Calculated properties

optB88-vdW//rev-vdW-DF2 predicts that CH₃* on Ru(101̄5) at an acac precoverage of 1.8 nm⁻² (1.69 nm² cell, acac: acetylacetonate) (remark: the same calculation in rev-vdW-DF2 missed its lab check on clean surfaces; the clean surface's cell may differ in width) has a change in adsorption energy from the clean surface (positive if weaker) of 0.00 eV.